Calculated properties

Formula  Space group  Case  Functional  Remark  Result
oxygen vacancy in amorphous In–La–O (In:La = 5:1)  -  mean over sites  HSE06 (relaxed in HSE06)  a learned potential made the glass; not checked against measurements; the RPA puts such levels lower in energy; some of its traps are shallow in r2SCAN, and may ionise in a larger cell; at some sites another trap is over 1 eV lower  transition level below conduction band (+2/0, after any downhill hop at each charge) -0.46 eV; transition level below conduction band (+2/0, with both charges kept at one site) -0.25 eV
H_i defect in amorphous In-Sn oxide, cation ratio In:Sn = 5:1  -  mean over sites  DFT-HSE06  a learned potential made the glass; not checked against measurements; the RPA puts such levels lower in energy; some of its traps are shallow in r2SCAN, and may ionise in a larger cell  transition level below conduction band (+1/-1) -1.21 eV; transition level below conduction band (+1/-1, after any downhill hop at each charge) -1.21 eV
H_i defect in amorphous In-Ti oxide, cation ratio In:Ti = 5:1  -  155-atom sample no. 4  DFT-r2SCAN  a learned potential made the glass; not checked against measurements; the RPA puts such levels lower in energy  transition level below conduction band (+1/-1, between each charge's most stable site, counting only the hydride at -1) -0.91 eV; transition level below conduction band (+1/-1, between each charge's most stable site) -0.56 eV
self-trapped holes (a peroxide at charge +2) in amorphous Ga-Zn oxide (Ga:Zn = 1:2)  -  on atoms within a few Å of an O site at the top of the valence band, originally bonded to Zn at 1.94 Å, Zn at 1.95 Å, Zn at 1.99 Å, Zn at 2.04 Å  DFT-HSE06  a learned potential made the glass; not checked against measurements, and a related check on crystals missed; a single hole may be bound too weakly; one site in one model  transition level below conduction band (+2/+1) 2.17 eV; transition level below conduction band (+1/0) 2.55 eV; transition level above valence band (+2/+1) 0.60 eV; transition level above valence band (+1/0) 0.22 eV
chlorine substituting for oxygen in amorphous indium gallium zinc oxide (In:Ga:Zn = 1:1:2)  -  mean over sites  DD-PBE0  a learned potential made the glass; not checked against measurements; some of its traps are shallow in r2SCAN, and may ionise in a larger cell  transition level below conduction band (+1/-1) -0.53 eV
monoclinic ZrO2  P21/c  H on O's site, on the 4e site with 3 Zr + 1 O neighbours at a mean 2.21 Å  DFT-HSE06  a charge may not be stable; the host's gap may be too narrow; this method missed its lab check  transition level below conduction band (0/-1) 0.17 eV
F_O defect in amorphous InGaZnO4  -  at an O site originally bonded to Ga at 1.89 Å, Ga at 1.89 Å, In at 2.20 Å  DFT-HSE06  a learned potential made the glass; not checked against measurements; one site in one model; one of its charges may have a lower form; includes a lasting rearrangement of the glass  transition level below conduction band (+1/-1) -0.78 eV
Cl on O's site in amorphous Ga-Zn oxide (Ga:Zn = 5:1)  -  at an O site originally bonded to Ga at 1.84 Å, Ga at 1.92 Å, Ga at 1.96 Å  DFT-HSE06  a learned potential made the glass; not checked against measurements; one site in one model; one of its charges may have a lower form  transition level below conduction band (+1/-1) -0.43 eV
hydrogen interstitial (H_i) in amorphous SnO2  -  156-atom sample no. 5  HISS  a learned potential made the glass; not checked against measurements  transition level below conduction band (+1/-1, between each charge's most stable site, counting only the hydride at -1) -1.01 eV; transition level below conduction band (+1/-1, between each charge's most stable site) -0.34 eV
(O2)_i in a-GaZnO (Ga:Zn = 2:1)  -  mean over sites beside voids  DFT-HSE06  a learned potential made the glass; not checked against measurements, and a related check on crystals missed  transition level below conduction band (0/-2) 0.93 eV; transition level below conduction band (0/-1) 1.00 eV; transition level below conduction band (-1/-2) 0.85 eV
monoclinic WO3  P21/c  boron interstitial defect  DFT-HSE06  a lower state may be missing; a less sure level; not converged with the cell's size; may be too deep; the host's gap is unsure; this method missed its lab check  transition level below conduction band (+2/+1) 0.25 eV
H_int in a-InGaSnZnO, In:Ga:Sn:Zn = 2:1:1:2  -  145-atom sample no. 6  DD-PBE0  a learned potential made the glass; not checked against measurements  transition level below conduction band (+1/-1, between each charge's most stable site, counting only the hydride at -1) -0.86 eV; transition level below conduction band (+1/-1, between each charge's most stable site) -0.59 eV
H at an O vacancy site in amorphous In W oxide with In and W in the atomic ratio 5:1  -  mean over sites  HISS  a learned potential made the glass; not checked against measurements; single trapped electrons weren't searched, and may be lower in hybrids; some of its traps are shallow in r2SCAN, and may ionise in a larger cell  transition level below conduction band (+1/-1) -0.14 eV; transition level below conduction band (+1/-1, after any downhill hop at each charge) -0.25 eV
O interstitial in amorphous In-Ga-Zn-O (In:Ga:Zn = 4:1:1)  -  at a site where it rests at charge 0 as a peroxide ion, with O bonded to Zn at 2.01 Å, In at 2.21 Å, In at 2.65 Å, and O bonded to In at 2.20 Å, In at 2.26 Å  HSE06 (relaxed in HSE06)  a learned potential made the glass; not checked against measurements, and a related check on crystals missed; the RPA puts such levels lower in energy; one site in one model; includes a lasting rearrangement of the glass  transition level below conduction band (0/-2) 0.45 eV
O_i defect in amorphous In-Ga oxide, cation ratio In:Ga = 1:2  -  at a site where it rests at charge 0 as a peroxide ion, with O bonded to Ga at 1.91 Å, Ga at 1.94 Å, and O bonded to Ga at 1.99 Å, Ga at 2.03 Å  DD-PBE0  a learned potential made the glass; not checked against measurements, and a related check on crystals missed; a single hole may be bound too weakly; one site in one model; includes a lasting rearrangement of the glass  transition level below conduction band (0/-1) 1.11 eV
substitutional F on the O site in amorphous Ga-Zn-O (Ga:Zn = 1:1)  -  at an O site originally bonded to Ga at 1.85 Å, Ga at 1.86 Å, Ga at 1.87 Å  DFT-HSE06  a learned potential made the glass; not checked against measurements; one site in one model; the ion has left its site, so it's more like an interstitial near a neutral vacancy; includes a lasting rearrangement of the glass  transition level below conduction band (+1/-1) -0.21 eV
fluorine substituting for oxygen in amorphous indium gallium zinc oxide (In:Ga:Zn = 2:3:1)  -  at an O site originally bonded to Ga at 1.86 Å, Ga at 1.87 Å, In at 2.30 Å  HSE06 (relaxed in HSE06)  a learned potential made the glass; not checked against measurements; one site in one model; one of its charges may have a lower form; includes a lasting rearrangement of the glass  transition level below conduction band (+1/-1) -0.60 eV
interstitial H in amorphous In-Al-Zn oxide (In:Al:Zn = 3:1:2)  -  154-atom sample no. 6  DFT-r2SCAN  a learned potential made the glass; not checked against measurements; the RPA puts such levels lower in energy; the trap may ionise in a larger cell  transition level below conduction band (+1/-1, between each charge's most stable site) -0.66 eV
fluorine substituting for oxygen in amorphous indium gallium zinc oxide (In:Ga:Zn = 1:2:1)  -  at an O site originally bonded to Ga at 1.95 Å, Ga at 1.98 Å, Zn at 2.03 Å, In at 2.16 Å  HISS  a learned potential made the glass; not checked against measurements; one site in one model; one of its charges may have a lower form; the ion has left its site, so it's more like an interstitial near a neutral vacancy  transition level below conduction band (+1/-1) -0.61 eV
Sn on B's site beside O on N's site in free-standing monolayer h-BN  -  -  r2SCAN+rVV10 + SOC  the conduction band edge is a weakly bound state; such values missed their lab check  transition level below conduction band (+1/0) 5.71 eV; transition level below conduction band (0/-1) 0.65 eV
O_i defect in amorphous In-Ga oxide, cation ratio In:Ga = 1:5  -  at a site where it rests at charge 0 as a peroxide ion, with O bonded to Ga at 1.87 Å, Ga at 2.12 Å, and O bonded to Ga at 1.89 Å  DFT-HSE06  a learned potential made the glass; not checked against measurements, and a related check on crystals missed; the RPA puts such levels lower in energy; one site in one model; includes a lasting rearrangement of the glass  transition level below conduction band (0/-2) 1.57 eV
2H-WSe2  -  tungsten-site erbium  DFT-HSE06  a charge may not be stable; not checked against measurements; 4f levels left out  transition level below conduction band (-2/-3) 0.09 eV
H interstitial in amorphous In-Sn-Zn-O (In:Sn:Zn = 4:1:1)  -  150-atom sample no. 1  HISS  a learned potential made the glass; not checked against measurements  transition level below conduction band (+1/-1, between each charge's most stable site, counting only the hydride at -1) -0.81 eV; transition level below conduction band (+1/-1, between each charge's most stable site) -0.54 eV
interstitial H in amorphous In2O3 (in cells of 150 atoms)  -  150-atom sample no. 6  HISS  a learned potential made the glass; not checked against measurements  transition level below conduction band (+1/-1, between each charge's most stable site, counting only the hydride at -1) -0.97 eV; transition level below conduction band (+1/-1, between each charge's most stable site) -0.72 eV
ordered Hf0.5Zr0.5O2  Cmmm  tantalum interstitial defect  DFT-HSE06  a lower state may be missing; spin-orbit coupling matters here, and is left out; less sure for a partly filled d or f shell; a charge may not be stable; the carriers may be the host's own; the host's gap may be too narrow; this method missed its lab check  transition level below conduction band (-1/-2) 0.36 eV; transition level below conduction band (-2/-3) 0.27 eV
O interstitial in amorphous In-Ga-Zn-O (In:Ga:Zn = 2:1:2)  -  at a site where it rests at charge 0 as a peroxide ion, with O bonded to Ga at 1.97 Å, In at 2.24 Å, and O bonded to Zn at 1.98 Å, Zn at 2.00 Å, Zn at 2.43 Å  DFT-r2SCAN  a learned potential made the glass; not checked against measurements, and a related check on crystals missed; a single hole may be bound too weakly; one site in one model; a lower form exists; includes a lasting rearrangement of the glass  transition level below conduction band (-1/-2) 0.86 eV; transition level above valence band (-1/-2) 0.25 eV
H_i defect in amorphous In-Si oxide, cation ratio In:Si = 14:1  -  152-atom sample no. 3  HSE06 (relaxed in HSE06)  a learned potential made the glass; not checked against measurements; the RPA puts such levels lower in energy  transition level below conduction band (+1/-1, between each charge's most stable site, counting only the hydride at -1) -1.06 eV
interstitial H in amorphous Sn-Zn oxide (Sn:Zn = 1:2)  -  154-atom sample no. 3  HSE06 (relaxed in HSE06)  a learned potential made the glass; not checked against measurements; the RPA puts such levels lower in energy  transition level below conduction band (+1/-1, between each charge's most stable site, counting only the hydride at -1) -0.75 eV; transition level below conduction band (+1/-1, between each charge's most stable site) -0.23 eV
O interstitial in amorphous In-Ga-Zn-O (In:Ga:Zn = 1:1:4)  -  at a site where it rests at charge 0 as a peroxide ion, with O bonded to Zn at 2.00 Å, In at 2.20 Å, and O bonded to Zn at 1.97 Å, Zn at 1.99 Å  DFT-r2SCAN  a learned potential made the glass; not checked against measurements, and a related check on crystals missed; a single hole may be bound too weakly; one site in one model; includes a lasting rearrangement of the glass; a lower form of another sort isn't counted  transition level below conduction band (0/-1) 0.65 eV; transition level below conduction band (-1/-2) 0.94 eV; transition level above valence band (0/-1) 0.60 eV; transition level above valence band (-1/-2) 0.31 eV
H at an O vacancy site in amorphous Sn Zn oxide with Sn and Zn in the atomic ratio 1:1  -  mean over sites  DD-PBE0  a learned potential made the glass; not checked against measurements; some of its traps are shallow in r2SCAN, and may ionise in a larger cell  transition level below conduction band (+1/-1) -0.18 eV; transition level below conduction band (+1/-1, after any downhill hop at each charge) -0.42 eV
oxygen vacancy in amorphous Ga–Zn–O (Ga:Zn = 1:5)  -  mean over 6 sites with 1 Ga + 2 Zn around the O site  DFT-HSE06  a learned potential made the glass; not checked against measurements; the RPA puts such levels lower in energy  transition level below conduction band (+2/0, after any downhill hop at each charge) 0.31 eV
O_i defect in amorphous In-Zn oxide, cation ratio In:Zn = 2:1  -  at a site where it rests at charge 0 as a peroxide ion, with O bonded to In at 2.16 Å, In at 2.36 Å, In at 2.43 Å, In at 2.57 Å, and O bonded to In at 2.20 Å, In at 2.31 Å  DD-PBE0  a learned potential made the glass; not checked against measurements, and a related check on crystals missed; a single hole may be bound too weakly; one site in one model; includes a lasting rearrangement of the glass; a lower form of another sort isn't counted  transition level below conduction band (0/-1) 0.43 eV; transition level above valence band (0/-1) 2.11 eV